[DFT (PBEsol)] AgMgRhH6 in F-43m: lowest optical phonon at the zone centre (negative if imaginary) = -320.5 cm⁻¹, mean electronic relative permittivity = 6.368, long-wavelength refractive index (mean over directions) = 2.523, birefringence (extraordinary less ordinary index) = 0.000
[r2SCAN meta-GGA] trigonal RbKPtF6 in No. 149: lowest optical phonon at the zone centre (negative if imaginary) = -41.45 cm⁻¹